Simulation summary

r2SCAN gives a Zn atom (bonded to 5 O; 2.60 Å from the defect) at interstitial H (charge +1; as a hydroxyl; nearest metals Zn at 2.4 Å, Zn at 2.5 Å, Zn at 2.6 Å, Zn at 2.8 Å and Zn at 2.8 Å) in amorphous Ga-Zn oxide (Ga:Zn = 1:5) (remark: not checked against measurements; a learned potential made the glass; without the cell's charged background, about 0.2 eV higher per unit of positive charge; with the core hole its sign may differ) an initial-state Zn 1s binding-energy shift (relative to its element's mean in the defect-free film) of -0.19 eV and an initial-state Zn 1s binding-energy shift (relative to the same atom without the defect) of 0.10 eV.
r2SCAN predicts that a Zn atom (bonded to 4 O; to 5 O without the defect; 3.81 Å from the defect) at an O vacancy with one H 2.1 Å away (charge -1; as H on metal; the missing O was bonded to 2 In, 1 Ga and 1 Zn; the metals nearest to the vacant site are In at 1.3 Å, In at 2.1 Å, Ga at 2.3 Å, Zn at 2.7 Å and Ga at 3.4 Å) in a-InGaZnO4 (cooling rate 3 K/ps) (remark: not checked against measurements; a learned potential made the glass; metals trap two of the electrons, and in HSE06 such forms are almost never as stable as charge +1; without the cell's charged background, about 0.2 eV higher per unit of positive charge; with the core hole its sign may differ) has an initial-state Zn 1s binding-energy shift (relative to its element's mean in the defect-free film) of -0.23 eV and an initial-state Zn 1s binding-energy shift (relative to the same atom without the defect) of -0.09 eV.